HSE06 run on monoclinic (P21/c) HfO2 with Mg on 6.25% of the cation sites and W on 6.25% of the cation sites, stress-free, one quasi-random Hf28Mg2W2O64 cell (remark: not checked against measurements) finished: average ion-clamped dielectric constant ε_∞ = 4.33
HSE06 run on Ca/Ta co-substituted Pca2₁ HfO₂ (Ca on 3.12% of cation sites, Ta on 6.25% of cation sites), fully relaxed, single Hf₂₉Ta₂CaO₆₄ SQS (remark: not checked against measurements) finished: average ion-clamped dielectric constant ε_∞ = 4.44